First-principles data

With Boltzmann equation in r2SCAN+rVV10, we obtain for rucklidgeite (PbBi2Te4) (R-3m) a fractional contribution of intermode tunnelling to κ_ph at room temperature from the phonon Boltzmann equation in r2SCAN of 11.30 %, a lattice thermal conductivity anisotropy ratio κ_max/κ_min at room temperature (BTE, r2SCAN) of 2.09, a worst-direction phonon thermal conductivity k_ph at room temperature (Boltzmann transport, r2SCAN) of 0.73 W/m·K, a ⟨Γ/ω⟩ (phonon BTE, r2SCAN, 300 K) of 2.53 % and an average lattice thermal conductivity at room temperature from the Boltzmann transport equation with r2SCAN of 1.26 W/m·K.

With an optimally tuned hybrid (PBE-based, with a spin-orbit correction), we obtain for Cu2InAlS4 (I-4) a calculated direct–fundamental bandgap difference (optimally tuned hybrid functional) of 0.00 eV.

Calculations on rhombohedral Sc2Ni4Ga3(10-17) (R-3m) with DFT (r2SCAN) yield a surface energy γ of 1.47 J/m².

Calculations on cubic Mn3GaN (Pm-3m) with DFT (r2SCAN) yield a calculated band gap of 0.00 eV.